* ScInGa2O6 (space group P-3m1, trigonal): SevenNet-l3i5 (machine-learned potential) lowest Γ-point phonon frequency excluding acoustic modes (imaginary reported as negative) 93.40 cm⁻¹
* KI (110) (space group Pm-3m, cubic), 15.4 Å thick: PBE0@PBE theoretical E_gap 4.7 eV; vs experiment: bulk KI (B1 (NaCl-type), Fm-3m): band gap 6.2 eV